{"formula": "NbIr7", "sg": "Fm-3m", "xc": "r2SCAN+SOC", "E_f [eV atom⁻¹]": -0.3}
{"formula": "NaKAuP", "sg": "Ama2, #40", "xc": "r2SCAN meta-GGA", "E_f [eV atom⁻¹]": -0.6}